formula, symmetry, case, method, remark, isotropic hyperfine interaction with the ²⁹Si nucleus [MHz], anisotropic HF interaction constant b for ²⁹Si (defined by A∥ = a + 2b) [MHz]
beta-Si3N4, No. 176, "complex formed by phosphorus substituting for silicon and hafnium substituting for silicon, charge 0, spin 1/2, about C1 symmetry, nucleus: Si with 4 N at 1.66 to 1.74 Å, 3.05 Å from the atom with the most spin", DD-PBE0 on HSE06 geometries, this charge is never the stable one; the isotropic part lacks core polarization, -41.0, -2.26